First-principles data

V_O + N near the interface of m-HfO2(001) on amorphous SiO2, defect depth 0.8 Å from interface 2, host m-HfO2 by DFT-HSE06 (remark: one site in one model; this method missed its lab check) => isotropic N-14 hyperfine coupling of the atom with the most spin (charge state +3) 34.7 MHz
interstitial O near the Si(001)/Si4O5N2 interface, 2.7 Å deep in a-Si4O5N2 from interface 1, 1 N + 1 Si bonded in charge state 0, 2 Si bonded in charge state -2 by DFT-HSE06 (remark: one site in one model; this method missed its lab check) => isotropic N-14 hyperfine coupling of the atom with the most spin (charge state -1) 24.2 MHz
an O vacancy with 2 N in place of 2 O beside it near the interface of Al2O3 on cation-terminated In0.5Ga0.5As(001), 0.1 Å into the In0.5Ga0.5As from interface 1, the upper cation-terminated (001) face of In0.5Ga0.5As against Al2O3 by DFT-HSE06 (remark: one site in one model; this method missed its lab check) => isotropic N-14 hyperfine coupling of the atom with the most spin (charge state +2) 12.8 MHz
V_O + N near the interface of a-SiO2 on a-InGaZnO4, 0.8 Å from interface 1 on the amorphous InGaZnO4 side by DFT-HSE06 (remark: one site in one model; this method missed its lab check) => isotropic N-14 hyperfine coupling of the atom with the most spin (charge state +4) 56.9 MHz
an Al vacancy near the interface of Si3N4 on the polar faces of Al0.25Ga0.75N, 3.2 Å into the Al0.25Ga0.75N from interface 1, the metal face, (0001), of Al0.25Ga0.75N against Si3N4, at a site bonded to 4 N by DFT-HSE06 (remark: one site in one model; the defect moves or rebonds away from this site; this method missed its lab check) => isotropic N-14 hyperfine coupling of the atom with the most spin (charge state -2) 36.8 MHz
O vacancy with 2 neighboring O replaced by 2 N, near the a-Al2O3/a-InGaZnO4 interface, 0.4 Å from interface 2 on the amorphous Al2O3 side by DFT-HSE06 (remark: one site in one model; involves a charge at which two N have bonded as N2 or its anion; this method missed its lab check) => isotropic N-14 hyperfine coupling of the atom with the most spin (charge state +5) 24.9 MHz
N dangling bond backed by two Si in which S replaces the N, close to the interface of Si3N4 and the polar faces of GaN, a-Si3N4/GaN(0001) Ga-face, interface 1, 2.7 Å into the a-Si3N4 by DFT-HSE06 (remark: one site in one model; this method missed its lab check) => isotropic N-14 hyperfine coupling of the atom with the most spin (charge state +1) 72.2 MHz
N on O's site with added H near the interface of amorphous Al2O3 on β-Ga2O3(-201), depth 1.1 Å in β-Ga2O3 (from interface 1) by DFT-HSE06 (remark: one site in one model; the passivant doesn't stay bonded at the defect; its depth differs with its charge; this method missed its lab check) => isotropic N-14 hyperfine coupling of the atom with the most spin (charge state +1) 33.3 MHz
V_Ga near the HfO2/(0001)-oriented GaN interface, 1.6 Å into the GaN from interface 2 (N-face (000-1) GaN against HfO2), site bonded to 4 N by DFT-HSE06 (remark: one site in one model; this method missed its lab check) => isotropic N-14 hyperfine coupling of the atom with the most spin (charge state -2) 28.8 MHz
O vacancy with 2 N in place of 2 O beside it near the interface of orthorhombic Hf0.5Zr0.5O2(100) on amorphous SiO2, at a depth of 0.7 Å in orthorhombic Hf0.5Zr0.5O2, measured from interface 1 by DFT-HSE06 (remark: one site in one model; involves a charge at which two N have bonded as N2 or its anion; this method missed its lab check) => isotropic N-14 hyperfine coupling of the atom with the most spin (charge state +5) 38.4 MHz
single aluminum vacancy near the interface of fully strained Al0.5Ga0.5N on (0001)-oriented GaN, in Al0.5Ga0.5N, 3.5 Å from interface 2 (GaN (000-1), N face, against Al0.5Ga0.5N), 4 N neighbours by DFT-HSE06 (remark: one site in one model; the defect moves or rebonds away from this site; this method missed its lab check) => isotropic N-14 hyperfine coupling of the atom with the most spin (charge state +4) 30.4 MHz